With r²SCAN, we obtain for (111) cleavage through a layer of substitutional Bi on Ir sites in cubic Ir [Fm-3m] (Bi areal density 3.91 nm⁻², i.e. 1 per 4 in-plane primitive cells, uncharged cell, interlayer spacing 2.22 Å at the cut) (remark: this method missed its lab check) a change in relaxed work of separation per Bi atom (bulk-to-surface segregation energy, negative if embrittling) of -3.62 eV and a relative change in relaxed work of separation with respect to the pure crystal of -45.0 %.